Computed values

formula, symmetry, method, result
Ba3SrTa2O9(10-14) surface, #176, r2SCAN, ionization energy 5.01 eV
Li3Ni4CrO8(11-1) surface, #12, r2SCAN, surface energy 0.97 J/m2
RbPt4Ga4, #87, r2SCAN, energy of formation -0.56 eV/atom
ordered BeSnAs0.5P1.5(31-1) surface, #5, r2SCAN+rVV10, surface energy 1.11 J/m2
ZrTiTe4, P2/m, vdW-DF3-opt2, energy of formation -0.79 eV/atom
TiW7S16, #187, HSE06+D3, energy of formation -0.93 eV/atom
Bi2Se, #164, r2SCAN+D4, energy of formation -0.24 eV/atom
Ca8GaCr7F40, #2, r2SCAN+U, shear modulus 36 GPa; Young's modulus 93 GPa